Calculated properties

Within r2SCAN, La2Pd5Cu2Ag in P4/mbm, No. 127 is found to have an interband ε2 (3 eV) of 15 and an interband ε2 (5 eV) of 8.7.
Within r2SCAN, BaRh6B4 in P6/mmm, No. 191 is found to have an interband ε2 (0.5 eV) of 13, an interband ε2 (0.75 eV) of 15, an interband ε2 (1 eV) of 18, an interband ε2 (1.25 eV) of 22, an interband ε2 (1.5 eV) of 25 and an interband ε2 (2 eV) of 16.
Within r2SCAN, YZrRuIr in P4mm, No. 99 is found to have an interband ε2 (0.5 eV) of 99, an interband ε2 (0.75 eV) of 57, an interband ε2 (1 eV) of 45, an interband ε2 (1.25 eV) of 37, an interband ε2 (1.5 eV) of 26 and an interband ε2 (2 eV) of 15.
Within r2SCAN, CeTiGe in I4/mmm, No. 139 is found to have an interband ε2 (3 eV) of 13 and an interband ε2 (5 eV) of 9.0.
Within r2SCAN, Sc5Pd4Cu in P4/mmm is found to have an interband ε2 (0.5 eV) of 28, an interband ε2 (0.75 eV) of 15, an interband ε2 (1 eV) of 19, an interband ε2 (1.25 eV) of 11, an interband ε2 (1.5 eV) of 6.9 and an interband ε2 (2 eV) of 4.9.
Ca2Pt3Ga4Ge in P-4m2, No. 115 was studied in r2SCAN, where its interband ε2 (0.5 eV) equals 87, its interband ε2 (0.75 eV) equals 45, its interband ε2 (1 eV) equals 34, its interband ε2 (1.25 eV) equals 33, its interband ε2 (1.5 eV) equals 22 and its interband ε2 (2 eV) equals 18.
Within r2SCAN, TaFeRhZn in F-43m is found to have an interband ε2 (3 eV) of 22 and an interband ε2 (5 eV) of 11.
Within r2SCAN, Ag15Al4Sn in P4/mmm is found to have an interband ε2 (3 eV) of 7.4 and an interband ε2 (5 eV) of 4.4.
Within r2SCAN, Ba2AuGe3 in P-6m2 is found to have an interband ε2 (3 eV) of 11 and an interband ε2 (5 eV) of 6.1.
LuNbB4 in P6/mmm, No. 191 was studied in r2SCAN, where its interband ε2 (3 eV) equals 14 and its interband ε2 (5 eV) equals 8.8.
Within r2SCAN+rVV10, AgHg2InS4 in Cm, No. 8 is found to have an interband ε2 (0.5 eV) of 2.1, an interband ε2 (0.75 eV) of 2.2, an interband ε2 (1 eV) of 2.2, an interband ε2 (1.25 eV) of 2.1, an interband ε2 (1.5 eV) of 2.1 and an interband ε2 (2 eV) of 2.1.
ZrZnIn2 in P4/mmm was studied in r2SCAN, where its interband ε2 (3 eV) equals 16 and its interband ε2 (5 eV) equals 14.
Within r2SCAN, ScCu2Zn2Ga2 in C2/m, No. 12 is found to have an interband ε2 (0.5 eV) of 71, an interband ε2 (0.75 eV) of 43, an interband ε2 (1 eV) of 34, an interband ε2 (1.25 eV) of 31, an interband ε2 (1.5 eV) of 27 and an interband ε2 (2 eV) of 20.
Y2Ni2Ir2P3 in I-4m2, No. 119 was studied in r2SCAN, where its interband ε2 (3 eV) equals 16 and its interband ε2 (5 eV) equals 8.8.
Within r2SCAN, LaRhPdAu in Pmmm, No. 47 is found to have an interband ε2 (3 eV) of 18 and an interband ε2 (5 eV) of 9.1.
Within r2SCAN, HfPt12In3 in P4/mmm, No. 123 is found to have an interband ε2 (0.5 eV) of 47, an interband ε2 (0.75 eV) of 37, an interband ε2 (1 eV) of 29, an interband ε2 (1.25 eV) of 24, an interband ε2 (1.5 eV) of 29 and an interband ε2 (2 eV) of 38.
SrPd2In5 in Immm, No. 71 was studied in r2SCAN, where its interband ε2 (3 eV) equals 8.9 and its interband ε2 (5 eV) equals 4.5.
Within r2SCAN, Ni12Sn3Te in P4/mmm, No. 123 is found to have an interband ε2 (0.5 eV) of 40, an interband ε2 (0.75 eV) of 55, an interband ε2 (1 eV) of 68, an interband ε2 (1.25 eV) of 55, an interband ε2 (1.5 eV) of 44 and an interband ε2 (2 eV) of 18.
Within r2SCAN, AuSn in Fm-3m, No. 225 is found to have an interband ε2 (0.5 eV) of 9.3, an interband ε2 (0.75 eV) of 13, an interband ε2 (1 eV) of 18, an interband ε2 (1.25 eV) of 19, an interband ε2 (1.5 eV) of 19 and an interband ε2 (2 eV) of 26.
LuAgSn in P-62m was studied in r2SCAN, where its interband ε2 (0.5 eV) equals 17, its interband ε2 (0.75 eV) equals 17, its interband ε2 (1 eV) equals 18, its interband ε2 (1.25 eV) equals 24, its interband ε2 (1.5 eV) equals 24 and its interband ε2 (2 eV) equals 20.
Within r2SCAN, LuAu3Al7 in R-3c, No. 167 is found to have an interband ε2 (3 eV) of 22 and an interband ε2 (5 eV) of 6.8.
Within r2SCAN, Nb3CSe3 in P21/m, No. 11 is found to have an interband ε2 (3 eV) of 9.7 and an interband ε2 (5 eV) of 12.
CaPd6Ga4 in P-6m2, No. 187 was studied in r2SCAN, where its interband ε2 (3 eV) equals 11 and its interband ε2 (5 eV) equals 5.7.
ZnIn3 in Pnma was studied in r2SCAN, where its interband ε2 (3 eV) equals 5.7 and its interband ε2 (5 eV) equals 1.3.
SrLaAg2Ge2 in P-3m1, No. 164 was studied in r2SCAN, where its interband ε2 (0.5 eV) equals 31, its interband ε2 (0.75 eV) equals 22, its interband ε2 (1 eV) equals 17, its interband ε2 (1.25 eV) equals 26, its interband ε2 (1.5 eV) equals 20 and its interband ε2 (2 eV) equals 16.
Within r2SCAN, Sr2MgPd3Ga4 in P-4m2, No. 115 is found to have an interband ε2 (0.5 eV) of 81, an interband ε2 (0.75 eV) of 43, an interband ε2 (1 eV) of 33, an interband ε2 (1.25 eV) of 21, an interband ε2 (1.5 eV) of 19 and an interband ε2 (2 eV) of 9.7.
Ca2Rh3PdGa4 in P-4m2 was studied in r2SCAN, where its interband ε2 (0.5 eV) equals 72, its interband ε2 (0.75 eV) equals 67, its interband ε2 (1 eV) equals 44, its interband ε2 (1.25 eV) equals 35, its interband ε2 (1.5 eV) equals 26 and its interband ε2 (2 eV) equals 15.
CaLaPdZn in F-43m, No. 216 was studied in r2SCAN, where its interband ε2 (0.5 eV) equals 71, its interband ε2 (0.75 eV) equals 38, its interband ε2 (1 eV) equals 18, its interband ε2 (1.25 eV) equals 8.9, its interband ε2 (1.5 eV) equals 6.9 and its interband ε2 (2 eV) equals 13.
ordered BaPt3Sn0.5Si0.5 in C2/m, No. 12 was studied in r2SCAN, where its interband ε2 (3 eV) equals 12 and its interband ε2 (5 eV) equals 5.1.
Within r2SCAN, Sr2Cu2ZnAl in Ibam is found to have an interband ε2 (3 eV) of 5.5 and an interband ε2 (5 eV) of 3.5.
Mo2MnSnN in P4/mmm was studied in r2SCAN, where its interband ε2 (3 eV) equals 14 and its interband ε2 (5 eV) equals 10.
Heusler Ru2MnSi in Fm-3m, No. 225 was studied in r2SCAN, where its interband ε2 (0.5 eV) equals 29, its interband ε2 (0.75 eV) equals 12, its interband ε2 (1 eV) equals 18, its interband ε2 (1.25 eV) equals 16, its interband ε2 (1.5 eV) equals 20 and its interband ε2 (2 eV) equals 25.